DFT results

Calculations on BaPdGe3 (I4mm, No. 107) (r2SCAN structure) with r2SCAN+SOC + Boltzmann transport with a constant mean free path (remark: not checked against measurements) yield a three-axis-averaged transverse orbital Δρ/ρ(0) at Bℓ = 100 T nm (ℓ the mean free path) of 1.4 %, a three-axis-averaged transverse orbital Δρ/ρ(0) at Bℓ = 1000 T nm (ℓ the mean free path) of 43 %, an orbital LMR at B × MFP = 100 T nm (mean of three axes) of 0.71 % and an orbital LMR at B × MFP = 1000 T nm (mean of three axes) of 15 %.
Calculations on A15 Zr3Au (r2SCAN structure) with LAK + Boltzmann transport with a constant mean free path (remark: not checked against measurements) yield a three-axis-averaged transverse orbital Δρ/ρ(0) at Bℓ = 100 T nm (ℓ the mean free path) of 1.8 %, a three-axis-averaged transverse orbital Δρ/ρ(0) at Bℓ = 1000 T nm (ℓ the mean free path) of 49 %, an orbital LMR at B × MFP = 100 T nm (mean of three axes) of 0.73 % and an orbital LMR at B × MFP = 1000 T nm (mean of three axes) of 9.9 %.
With HSE06 + Boltzmann transport with a constant mean free path, we obtain for CaBe2Ge2 (P4/nmm) (r2SCAN structure) (remark: not checked against measurements) a three-axis-averaged transverse orbital Δρ/ρ(0) at Bℓ = 100 T nm (ℓ the mean free path) of 2.0 %, a three-axis-averaged transverse orbital Δρ/ρ(0) at Bℓ = 1000 T nm (ℓ the mean free path) of 77 %, an orbital LMR at B × MFP = 100 T nm (mean of three axes) of 0.86 % and an orbital LMR at B × MFP = 1000 T nm (mean of three axes) of 12 %.
Calculations on RhSb (Pnma) (r2SCAN structure, axes b < a < c) with r2SCAN+SOC + Boltzmann transport with a constant mean free path (remark: not checked against measurements) yield a three-axis-averaged transverse orbital Δρ/ρ(0) at Bℓ = 100 T nm (ℓ the mean free path) of 1.9 %, a three-axis-averaged transverse orbital Δρ/ρ(0) at Bℓ = 1000 T nm (ℓ the mean free path) of 43 %, an orbital LMR at B × MFP = 100 T nm (mean of three axes) of 0.48 % and an orbital LMR at B × MFP = 1000 T nm (mean of three axes) of 9.4 %.